Zn₂CaS₃ in No. 12 was studied in HSE, where its E_f equals -1.2 eV/atom. Within PET-MAD-S 1.6+D3(BJ) (machine-learned potential), PN₂F₅ in No. 71 is found to have an E_f of -2.0 eV/atom. Within DFT-LDA, HfGeSe₄ in No. 88 (remark: doubtful: it includes the strain energy of another functional's geometry) is found to have an E_f of -0.6 eV/atom. Within vdW-DF-C09, GeSnS2Te2 in P-3m1 is found to have an E_f of -0.2 eV/atom. Within rev-vdW-DF2, Ge₂PbSe₂Te₂ in No. 12 is found to have an E_f of 0.0 eV/atom. GaIn₂B₂N₅ in No. 160 was studied in PET-OMat-S (machine-learned potential), where its E_f equals 0.0 eV/atom. Ga2Bi2Se5 in P-3m1 was studied in MACE-MPA-0 (machine-learned potential) (remark: doubtful: it includes the strain energy of another functional's geometry), where its E_f equals -0.4 eV/atom. Within PET-OMat-S (machine-learned potential), AuNi₅ in No. 123 is found to have an E_f of 0.1 eV/atom. Al₂CuNi in No. 44 was studied in GGA-PBEsol, where its E_f equals -0.3 eV/atom. TaCoCu4 in F-43m was studied in rMS-RPBEl (remark: doubtful: it includes the strain energy of another functional's geometry), where its E_f equals 0.1 eV/atom. Within r²SCAN, Al₂NaLiSe₄ in No. 121 is found to have an E_f of -1.2 eV/atom. TaYN₂O in No. 14 was studied in r²SCAN, where its E_f equals -2.3 eV/atom. Within GGA-PBEsol, stannite Cu2CdSnS4 in I-42m is found to have an E_f of -0.4 eV/atom. VNa₂AgSe₄ in No. 121 was studied in GGA-PBEsol, where its E_f equals -0.6 eV/atom. Ga₆InAs₃Sb₄ in No. 160 was studied in PET-OMat-S (machine-learned potential), where its E_f equals -0.2 eV/atom. PdNO2F6 in Cmmm was studied in vdW-DF-C09 (remark: doubtful: it includes the strain energy of another functional's geometry), where its E_f equals -1.1 eV/atom.